Sr3BeN2O in #123, gallium on the beryllium site (Ga_Be), 1 in 4 | DFT-PBEsol (remark: doubtful) | net μ_spin per cell: 0.332 Bohr magnetons | maximum local spin moment: 0.032 Bohr magnetons
Ba3FeN3 (barium iron nitride) in #176, carbon on the nitrogen site (C_N), 1 in 12 | DFT-r2SCAN | electronic DOS in a window of about ±0.4 eV centered on the Fermi energy: 0.182 states/eV per atom | spin polarization P close to the Fermi level: -17.07 % | net μ_spin per cell: 0.982 Bohr magnetons | maximum local spin moment: 1.694 Bohr magnetons
PtGeS2Se in #12 | r²SCAN+rVV10 | formation energy per atom: -0.45 eV per atom
V5S8 (vanadium sulfide) in #12, cobalt on the vanadium site (Co_V) (site 1 of 3), 1 in 10 | r²SCAN+rVV10 | substitution energy: 2.15 eV
NbV2Ga3F18 (niobium vanadium gallium fluoride) in #2 | DFT-PBEsol | mean nearest-neighbor separation: 1.903 Å | mean bond length at the Nb site for 6-fold coordination: 1.906 Å
Hf2TiNbN4 (hafnium titanium niobium nitride) in #119 | DFT-PBEsol (remark: without LO-TO splitting) | maximum zone-center phonon frequency (no LO-TO splitting): 577 cm^-1
Pb3S2Se in P21/m, (010) surface, 12.0 Å film | WC | IP: 4.44 eV
TmH3 (thulium hydride) in #194, (0001) surface, 12.8 Å film | DFT-r2SCAN (remark: doubtful: the cell isn't fully relaxed) | vacuum work function: 5.18 eV
Mg2Pb3S3Se2 in #160, (11-20) surface, 4.0 Å film | HISS+SOC | IP: 6.05 eV
Cu4BiP10 in R3m, neutral P vacancy (site 2 of 4), 30-atom cell | DFT-r2SCAN | mean outward NN displacement Δr around the defect: 0.189 Å | maximum host-atom displacement: 0.676 Å
HfAl3 intermetallic in #69 | HSEsol | electronic DOS in a window of about ±0.4 eV centered on the Fermi energy: 0.262 states/eV per atom
CaZnIn4 intermetallic in #63, (110) surface, 13.0 Å film | DFT (LDA) (remark: doubtful) | electronic DOS in a window of about ±0.2 eV centered on the Fermi energy: 0.390 states/eV per atom